formula & system & functional & remark & trap level E$_t$(0/-2) above E$_V$ of monoclinic HfO$_2$ [eV] \\
\hline
W on Hf's site near the interface of monoclinic HfO2(001) on amorphous SiO2 & 1.1 Å into the monoclinic HfO2 from interface 2, at a site bonded to 7 O & HISS & one site in one model; a metastable level in HSE06; includes a wider rearrangement of the stack; the same calculation in HSE06 missed its lab check & 6.05 \\